Simulation summary

Task: estimate the r2SCAN+rVV10//rev-vdW-DF2 result for the reaction Ru(cymene)(chd)* → Ru(cyclo[CH2CHCHCHCHCH])(cymene)* + H* on Ru(10-15) precovered with 11.8 H per nm² (1.69 nm² cell, chd: 1,3-cyclohexadiene, cymene: p-cymene) (remark: the same calculation in rev-vdW-DF2 missed its lab check on clean surfaces' barriers; no saddle, as the path falls straight to the products).
Answer: barrier along the proposed path, relative to the gas-phase reactant -4.09 eV

Q: What does RPBE//rev-vdW-DF2 give for SiH₂F₂* → SiHF₂* + H* on Ir(100) (remark: it probably has a faster way to split; no saddle, as the path falls straight to the products; a reactant or product has no intact minimum)?
A: The barrier along the proposed path, relative to the gas-phase reactant is 0.10 eV.

Task: estimate the optB88-vdW//rev-vdW-DF2 result for the surface reaction Br₂(ads) → 2 Br(ads) on Si-terminated WSi₂(112) (tetragonal phase) (remark: the same calculation in rev-vdW-DF2 missed its lab check; no saddle, as the path falls straight to the products; a reactant or product has no intact minimum).
Answer: barrier along the proposed path, relative to the gas-phase reactant -1.40 eV